Computed values

| compound | space group | theory | result |
|---|---|---|---|
| Li4TeO5 | No. 2 | r²SCAN + SOC | VB spin splitting 0.00 meV; valence-band spin-splitting coefficient α 0.00 eV Å; CB spin splitting 0.00 meV; SOC-induced spin-splitting parameter α (conduction band) 0.00 eV Å |
| SrPuO2(TeO3)2 | No. 12 | r²SCAN+rVV10 | plutonium 6d occupation number per atom 1.6; occupied Pu 6d band centre relative to the VBM -3.86 eV; plutonium 5f occupation number per atom 4.8; occupied Pu 5f band centre relative to the VBM -1.67 eV; tellurium 5s occupation number per atom 1.3; occupied Te 5s band centre relative to the VBM -7.90 eV |
| Hf3Cu4Ga2 | No. 12 | r2SCAN meta-GGA | average net Bader charge per Hf atom 1.53 e; average net Bader charge per Cu atom -0.77 e; average net Bader charge per Ga atom -0.75 e |
| EuBi(PO4)2 | No. 119 | r2SCAN meta-GGA | ab-plane hole mass 1.0 m₀; hole mass parallel to the c-axis 5.7 m₀ |
| PbTcO3 | Fd-3m | r2SCAN meta-GGA | unscreened free-carrier plasma energy ħω_p 2.38 eV; position of the lowest plasmon resonance 10.80 eV; solar-weighted absorptance of an optically thick sample 68 %; daylight transmission at 10 nm thickness 72 %; avg. Im ε_inter for λ from 800 to 2500 nm 9.2 |
| CaYS2 | No. 194 | r2SCAN meta-GGA | optical reflectivity R at 450 nm 7 %; optical reflectivity R at 550 nm 17 %; optical reflectivity R at 633 nm 28 %; optical reflectivity R at 650 nm 29 % |
| Ag2FeF5 | No. 71 | r²SCAN+U | elastic constant C44 8.3 GPa; elastic constant C55 16.3 GPa; elastic constant C66 19.5 GPa |
| Sr2GdIrO6 | No. 14 | r2SCAN meta-GGA | density of states at the Fermi energy including spin-orbit interaction 0.23 per eV per atom |